At the HSE06 on r2SCAN geometries level, an In atom (neighbours O at 2.06, 2.07, 2.09 and 2.30 Å; H at 1.80 Å; nearest metal Zn at 2.98 Å; 1.8 Å from the defect) at an O vacancy holding one H (charge +1; as H on metal; the missing O was bonded to 2 In and 2 Zn; nearest metals In at 2.0 Å, Zn at 2.2 Å, In at 2.2 Å, Zn at 2.3 Å and Ga at 3.4 Å) in underdense amorphous InGaZnO4 of density 5.24 g/cm³ (remark: such values missed their lab check, which had only other elements; a learned potential made the glass) shows a ¹¹⁵In quadrupolar coupling constant C_Q of -216 MHz and a quadrupolar asymmetry parameter η_Q of 0.27.